Calculated properties

Task: estimate the DFT (PBEsol) result for a (001)-oriented nickel metavanadate surface in C2/c, No. 15 (d_slab = 10.6 Å).
Answer: electron affinity (EA) 6.7 eV

Q: What does HSE06 hybrid DFT give for a (010)-oriented Ba7Sb4O surface in C2/m, No. 12 (d_slab = 8.5 Å)?
A: The electron affinity (EA) is 2.3 eV.

Q: What does DFT (PBEsol) give for a (010)-oriented CaBiO3 surface in P21/c, No. 14 (d_slab = 12.0 Å)?
A: The electron affinity (EA) is 3.7 eV.

Q: What does DFT (PBEsol) give for the (100) surface of Ruddlesden-Popper Ba2SnO4 in I4/mmm (8.3 Å film)?
A: The electron affinity (EA) is 2.1 eV.

Task: estimate the vdW-DF2 result for the (11-20) surface of SrCrF6 in R-3m (3.6 Å film).
Answer: electron affinity (EA) 6.9 eV

Q: What does DFT (PBEsol) give for the (110) surface of Co2P2O7 in C2/m (5.0 Å film)?
A: The electron affinity (EA) is 5.6 eV.

Q: What does HSE06 hybrid DFT give for a nanosheet of zirconium monotelluride (remark: doubtful)?
A: The electron affinity (EA) is 3.6 eV.

Q: What does HSEsol give for the (010) surface of Y2S2Se in Immm (10.7 Å film)?
A: The electron affinity (EA) is 3.5 eV.

Task: estimate the r2SCAN+rVV10 result for a (101)-oriented NaTlO2 surface in I41/amd, No. 141 (d_slab = 12.8 Å).
Answer: electron affinity (EA) 3.7 eV

Q: What does r2SCAN meta-GGA give for a (010)-oriented Pb4SnS2Se3 surface in Cm, No. 8 (d_slab = 8.5 Å)?
A: The electron affinity (EA) is 3.3 eV.

Q: What does HSE06 hybrid DFT give for the (001) surface of BaCu2HfSe4 in I222 (12.7 Å film)?
A: The electron affinity (EA) is 3.1 eV.

Task: estimate the r2SCAN meta-GGA result for a (100)-oriented BeCd3Te4 surface in I-42m, No. 121 (d_slab = 12.5 Å).
Answer: electron affinity (EA) 4.6 eV